Compound, Case, Method, Remark, Result
single manganese adatom on platinum (111) subjected to 3% in-plane biaxial compression, -, transition-state theory on PBEsol with r²SCAN+rVV10's prefactor, not checked against measurements, per-path rate constant for hopping in the lowest-barrier direction at 25 °C 1.4e+10 s⁻¹; per-path rate constant for hopping in the lowest-barrier direction at 100 °C 3.9e+10 s⁻¹
"SiH2(NHtBu)2 adsorbed on Ge(100)-(2×1), with one OH and one H on each dimer, and every OH on the same side of the row", "coverage 0.39 per nm², intact", r²SCAN+rVV10, "at best metastable, as a reacted form is lower in r2SCAN+rVV10", distortion energy of the surface on adsorption 0.08 eV; deformation energy of the adsorbate 0.12 eV; interaction energy of the deformed adsorbate and surface -1.18 eV; Ec^nl contribution to E_ads -0.47 eV
"Mo(110), with half a layer of O in threefold hollows (2×1)", "surface Mo atom (bonded to 2 O and 10 Mo, and to Mo of the adsorbate; 1.2 Å below the adsorbate-free surface's top heavy atom) beside the adsorbed product of the step MoO2Cl2 → MoO2Cl* + Cl*, coverage 0.89 per nm²", r²SCAN ΔSCF on r²SCAN+rVV10 geometries, "its lab check passed, but had no case like this; the product may have lower forms", "Mo 3d5/2 BE (vs. EF, one-point calibration to experiment) 228.11 eV; EB(Mo 3d5/2) − EB(substrate Mo 3d5/2) 0.22 eV; initial-state component of the Mo 3d5/2 binding energy shift with respect to the substrate line 0.17 eV; relaxation contribution to the Mo 3d5/2 chemical shift with respect to the substrate peak 0.05 eV"
subsurface interstitial B under the Ir(100) surface, "1.7 B atoms/nm², most stable site 2.15 to 4.3 Å deep", r²SCAN+rVV10 on rescaled rev-vdW-DF2 geometries, "the same calculation in rev-vdW-DF2 missed its lab check on pure metals; the real surface reconstructs, unlike this one", B absorption energy E_abs referenced to gas-phase BH3 − 3/2 H2 (negative values are exothermic) -0.34 eV; energy relative to adsorbed B 2.29 eV
"aqueous cleavage of the Si-Si bond of SiF-Si at a corner of a ten-atom cage cut from silicon and capped with H, as on a (111) face (a cluster model of silicon) by acid hydrolysis with H3O⁺", "3 further explicit waters, etchant at 1 mol/L, associative path", LC-ωPBE-D3(BJ)/SMD//B3LYP-D4, "this method missed its lab check; no saddle was found, so a constrained structure stands in for it; probably too high, as the hydronium must stay beside the bond", "G_rel(TS2) for Si-Si scission and H transfer (T = 25 °C, isolated reactants = 0) 185.9 kJ mol⁻¹"
Ru(10-11) slab with a single Ti-for-Ru substitution at 2.3 Å depth, -, rev-vdW-DF2, this method missed its lab check on pure metals, E_f(Ti_Ru) with respect to solid Ti and Ru -1.37 eV; energy of segregation from the corresponding site 4.4 Å deep to this site (negative if favorable) -0.27 eV
amorphous InGaO_x (In/Ga = 1/2), "O atom (bonded to 2 In and 2 Ga at 1.85 to 2.26 Å), defect-free, quenched sample 8", r²SCAN with semicore states, such values missed their lab check; a learned potential made the glass, ¹⁷O C_Q 2.99 MHz
gas-phase protolytic ligand exchange between Ti(CH3)Cl3 and (CH3)2NNH2 forming Ti(CH3N(CH3)NH)Cl3 and CH4, -, ωB97X-D3(BJ), -, ΔS_rxn at 298 K and 1 bar -40.5 J/(mol K); ΣZPE(products) − ΣZPE(reactants) -1.3 kJ mol⁻¹